Computed values

Ti2CuGe (space group No. 123)
functional: PET-OMat-S (machine-learned potential)
remark: without LO-TO splitting
ω_max(Γ): 313 cm⁻¹